{"compound": "single Mg adatom at a close-packed step of Pt(100)", "method": "transition-state theory on r2SCAN+rVV10", "remark": "this method missed its lab check on barriers; the program warned about an electronic state", "hopping rate per path along the step edge, at its foot, at 25 °C [s⁻¹]": 79000, "hopping rate per path along the step edge, at its foot, at 100 °C [s⁻¹]": 3e+06, "hopping rate per path along the step edge, at its foot, at 250 °C [s⁻¹]": 1.9e+08, "hopping rate per path along the step edge, at its foot, at 400 °C [s⁻¹]": 1.9e+09}
{"compound": "Al-for-Mo substitution at the CSL interface of tetragonal MoSi2(110) and WC-type TaN(0001) (Ta-terminated)", "system": "area per solute 0.71 nm², supercell with 4:9 surface cells, rotation angle 0.1°, in-plane strains in TaN of 2.8% and 2.5%", "method": "DFT (r2SCAN)", "remark": "not checked against measurements; an idealized interface, with no sites tried inside the TaN; the host has moments that may be an artifact; the conductor would break within itself first", "E_seg at the TaN fracture surface vs. a bulk MoSi2 substitutional site (negative = bound) [eV]": -2.74}
{"compound": "single adsorbed cobalt atom on (111)-oriented aluminum strained 1.5% in biaxial tension", "method": "transition-state theory on r2SCAN+rVV10", "remark": "not checked against measurements; the adatom is metastable, as it's lower once it enters or rearranges the surface; functionals disagree on its spin; the prefactor is assumed, and may be tenfold off", "adatom hop rate per path along the easy diffusion direction at 25 °C [s⁻¹]": 1.7e+10, "adatom hop rate per path along the easy diffusion direction at 100 °C [s⁻¹]": 6.9e+10, "adatom hop rate per path along the easy diffusion direction at 250 °C [s⁻¹]": 3.7e+11}
{"compound": "otherwise H-passivated Ge(001)-(2×1) surface", "system": "gain peak (mostly the symmetric Ge-H stretch of GeH3 bonded to Ge) in the infrared difference spectrum (after less before, reacting groups only, field normal to the surface, 20 cm-1 line width) of the step Ge2H6(g) → GeH3* + GeH3* (at the two atoms of one dimer (bare Ge and bare Ge)), slab model with a cell area of 2.6 nm²", "method": "r2SCAN+rVV10", "remark": "the product may have lower forms", "harmonic normal-mode frequency [1/cm]": 2118}
{"compound": "cyclo[CH(O)CH2CH2CHCHCH2CH2CH](ads) + O(ads) → cyclo[CCH(O)CH2CH2CHCHCH2CH2](ads) + OH(ads) on Rh(100)", "method": "r2SCAN+rVV10//rev-vdW-DF2", "remark": "the same calculation in rev-vdW-DF2 missed its lab check", "barrier height from the separately adsorbed reactants [eV]": 0.98}
{"compound": "amorphous Ga-Zn oxide (Ga:Zn = 1:5)", "system": "H on metal at an O vacancy holding one H (charge +1)", "method": "DFT (r2SCAN)", "remark": "such values missed their lab check, which had only other elements; a learned potential made the glass; some sites include a lasting rearrangement of the glass", "²H C_Q magnitude (mean of 22 sites) [MHz]": 0.061, "lower end of the range of ²H C_Q magnitudes at 22 sites [MHz]": 0.036, "largest ²H NMR quadrupolar coupling magnitude C_Q in a set of 22 sites [MHz]": 0.093, "²H NQCC (C_Q) magnitude scatter (1σ, N = 22 sites) [MHz]": 0.015, "mean ²H abs(C_Q), 8 sites bonded to 1 Ga and 1 Zn [MHz]": 0.073, "mean abs(C_Q) of ²H over 8 sites coordinated by 2 Zn [MHz]": 0.059}
{"compound": "hexagonal molybdenum phosphide", "space_group": "No. 187", "system": "Pd substituting for P", "method": "RPBE on r2SCAN geometries", "remark": "not checked against measurements", "solution energy of Pd relative to bulk Pd and bulk P [eV]": 2.97}
{"compound": "fragmentation of adsorbed TiBr4 into adsorbed TiBr3 and one bromine adatom on the Si-terminated (111) face of C54 TiSi2 precovered with hydrogen at an areal density of 17.6 atoms/nm²", "system": "periodic surface cell of 1.36 square nanometres", "method": "RPBE//rev-vdW-DF2", "remark": "the layer has a lower arrangement that the search missed; the surface itself rearranges; the search may have missed a lower arrangement of the layer; may include a further rebuilding of the surface", "ETS relative to the gas-phase reactant [eV]": 1.54}
{"compound": "gaseous SiF2(OH)2", "system": "name: difluorodihydroxysilane", "method": "binary-encounter-Bethe (BEB) theory on G0W0 levels//ωB97X-D3(BJ)", "remark": "not checked against measurements", "energy of the electron-impact ionisation cross-section maximum [eV]": 104}
{"compound": "MgO", "space_group": "Fm-3m", "system": "F on O's site next to Ga on Mg's site, in its lowest form at each charge", "method": "DFT (r2SCAN)", "remark": "the pair may not be bound; not checked against measurements", "E(+2/0) - E_VBM [eV]": 3.90, "rate of change with pressure of ET − EV for the (+2/0) level [meV/GPa]": 25, "pressure coefficient of the depth of the (+2/0) charge transition level below the conduction band edge [meV/GPa]": 36}
{"compound": "ZB gallium arsenide", "system": "complex formed by a Ga-on-As antisite and N substituting for As, charge 0, spin 1, about Cs symmetry, nucleus: As with 4 Ga at 2.44 to 2.56 Å, 3.81 Å from the atom with the most spin, mean of 2 alike", "method": "PBEsol on HSE06 geometries", "remark": "the ground state is unsure; the isotropic part lacks core polarization; in a test radical the isotropic part was over 25% off the all-electron value", "isotropic hyperfine coupling to arsenic-75 [MHz]": 24.3, "⁷⁵As anisotropic hyperfine constant b (A∥ = a + 2b) [MHz]": 6.33}
{"compound": "the reaction TaNBr4* → TaBr4* + N* on N-terminated ε-TaN(10-11)", "method": "optB88-vdW//rev-vdW-DF2", "remark": "this method puts whole depositions too far uphill", "ΔrE for separately adsorbed species [eV]": 0.32}
{"compound": "a shorted capacitor of polar (Pca21) ZrO2 (001) between Cr(110) electrodes", "system": "8 cation planes thick, bcc Cr strained to fit the film, abrupt single-domain model, polarization counted from cubic fluorite", "method": "LDA on r2SCAN+rVV10 geometries", "remark": "the same calculation in r2SCAN+rVV10 missed its lab check; includes any change in the interface's bonding", "ΔφBn on switching P from pointing toward the electrode to pointing away from it [eV]": 0.15}
{"compound": "near-interface Si dangling bond backbonded to 2 Si + 1 O, SiO2 on Si(001), model 3", "system": "0.7 Å into the Si from interface 2, total charge 0, reaction: Si-H + HF → Si-F + H2", "method": "DFT (r2SCAN)", "remark": "one path at one site in one model; an end point may not be fully relaxed; the path dips below its end; the products have a lower arrangement; not checked against measurements", "backward barrier [eV]": 1.47, "reaction energy, ΔE [eV]": -0.24}
{"compound": "an O vacancy near the interface of orthorhombic Hf0.5Zr0.5O2(100) on amorphous Al2O3", "system": "0.0 Å into the amorphous Al2O3 from interface 1", "method": "TASK", "remark": "one site in one model; the same calculation in HSE06 missed its lab check", "CTL (+1/0) relative to the o-Hf0.5Zr0.5O2 VBM [eV]": 4.13, "CTL (0/-1) relative to the o-Hf0.5Zr0.5O2 VBM [eV]": 4.94}
{"compound": "pristine Ru(0001)", "system": "ordered monolayer of the carboxylic acid C8H8O2 (R-COOH → RCOO* + ½ H2, R = benzyl)", "method": "rev-vdW-DF2", "remark": "this kind of calculation missed its lab check", "most favourable monolayer density in terms of energy per molecule (of 3.17, 3.97 and 4.54) [molecules/nm²]": 3.97}
{"compound": "cubic dysprosium oxide", "system": "K substituting for Dy, 8a site, 6-fold coordinated by O, average neighbour distance 2.28 Å, with elemental reservoirs", "method": "r2SCAN with HSE06 band edges", "remark": "the guest's 4f shell is frozen; not checked against measurements", "defect formation energy E^f for a mid-gap Fermi level [eV]": 6.83, "stable charge state q at midgap EF [e]": -2}
{"compound": "reactant complex of the gas-phase abstraction Ir(Me-amd)(CO)2 + NH2 → Ir(CH3NC(CH3)NCH2)(CO)2 + NH3", "system": "doublet; Me-amd: N,N'-dimethylacetamidinate", "method": "PBE0-D3(BJ)//ωB97X-D3(BJ)", "remark": "not checked against measurements", "relative enthalpy at 298 K (vs. separated reactants) [kJ/mol]": -40.7}
{"compound": "cubic tungsten mononitride", "space_group": "No. 221", "system": "He bound to the N vacancy, helium with 5 N in its first coordination shell", "method": "PBEsol on rescaled r2SCAN geometries", "remark": "not checked against measurements; a site further from the vacancy may bind it more", "ZPE-uncorrected E_bind(He_i–vacancy) with attraction taken as positive [eV]": 0.03, "He–vacancy binding energy (relative to interstitial He, positive for attraction, with r2SCAN ZPE correction) [eV]": 0.04}
{"compound": "wurtzite aluminum nitride", "space_group": "No. 186", "system": "Cl substituting for N, net magnetization 0 μB (q = 0), 1 μB (q = -1)", "method": "hybrid DFT (HSE06)", "remark": "such values missed their lab check", "Franck–Condon relaxation energy in charge state 0 after a vertical transition from charge state -1 [eV]": 0.78, "Huang–Rhys factor on the q = 0 potential energy surface, starting from the q = -1 structure": 14, "energy of the effective phonon mode at charge 0, 1D configuration coordinate for the 0/-1 transition [meV]": 46, "Franck–Condon relaxation energy in charge state -1 after a vertical transition from charge state 0 [eV]": 0.71, "Huang–Rhys factor on the q = -1 potential energy surface, starting from the q = 0 structure": 13, "energy of the effective phonon mode at charge -1, 1D configuration coordinate for the 0/-1 transition [meV]": 47}
{"compound": "hydroxylated wurtzite ZnO(10-10) with 3.0 on-top OH, 3.0 μ-OH and 3.0 H2O per square nanometre", "system": "surface O atom (bonded to H and Zn, and to Hf of the adsorbate; donating an H bond to O; 0.1 Å below the adsorbate-free surface's top heavy atom) beside the adsorbed product of the step O-H* + Hf(NMe2)4 → O-Hf(NMe2)3* + HNMe2, adsorbate coverage of 0.75 per nm²", "method": "r2SCAN on r2SCAN+rVV10 geometries", "remark": "the product may have lower forms", "O Bader charge (ground state) [e]": -1.34, "QTAIM charge of O in the presence of the core hole, including the hole's charge [e]": -0.83}
{"compound": "V_O defect in amorphous In-Y oxide, In/Y = 5/1", "system": "average over sites", "method": "DD-PBE0", "remark": "a learned potential made the glass; leaves out levels buried in the valence band, so may be too shallow; some of its traps are shallow in r2SCAN, and may ionise in a larger cell", "occupied defect-state KS energy minus CBM energy, charge 0 [eV]": -1.58}
{"compound": "cubic gallium antimonide", "space_group": "No. 216", "system": "primary Sb recoil, primary knock-on atom with 4 bonds to gallium, 0 K simulation cell of 144 atoms, launched roughly 3° off [111] and 68° from head-on toward a bonded neighbor, launch line passing 2.3 Å from the gallium atom 4.5 Å ahead", "method": "r2SCAN molecular dynamics", "remark": "not checked against measurements; from the kinematics of one head-on collision with a free atom", "kinematic threshold energy Eth of incident Xe ions for any lasting lattice damage [eV]": 11.4, "minimum electron kinetic energy to reach the recoil threshold for any residual lattice damage [keV]": 442}
{"compound": "aqueous conversion of [WO3(C3H4O3)]²⁻ (distorted trigonal bipyramidal, singlet, ligand bound by 1 alcohol O and 1 carboxyl O) to [WO3(C3H4O3)(H2O)]²⁻ (octahedral, singlet, ligand bound by 1 alcohol O and 1 carboxyl O)", "system": "balanced by liquid water; ligand, in any protonation state: L-lactate", "method": "r2SCAN-D4/SMD//B3LYP-D4 with no outer waters", "remark": "not checked against measurements", "standard Gibbs free energy change at 25 °C [kJ/mol]": 19.3}